Compound; Theory; Remark; Result
amorphous Co₃₉B₃₄Fe₂₇; DFT (r2SCAN); a learned potential made the glass; "density 7.544 g/cm³; mean coordination 11.9; mean bond length 2.354 Å; formation energy -0.0372 eV/atom"
amorphous Si52Ta36Sr12 oxide; a learned potential; -; "density 4.408 g/cm³; number density 65.91 atoms/nm³; mean coordination of the cations 4.898"
amorphous As35Sb25S24Te16; r2SCAN+rVV10; a learned potential made the glass; "density 4.846 g/cm³; Young's modulus 21.7 GPa; mean coordination 2.65; mean bond length 2.579 Å; formation energy -0.00863 eV/atom"
amorphous Si9Te62Se29; r2SCAN+rVV10; a learned potential made the glass; "density 5.100 g/cm³; Young's modulus 18.2 GPa; mean coordination 2.34; mean bond length 2.624 Å; formation energy -0.0116 eV/atom"
amorphous In₀.₆₇Zn₀.₃₃O₁.₃₃₅; r2SCAN+rVV10; a learned potential made the glass; "density 6.498 g/cm³; Young's modulus 99.8 GPa; mean coordination of the cations 5.07; mean bond length 2.112 Å; formation energy -1.70 eV/atom"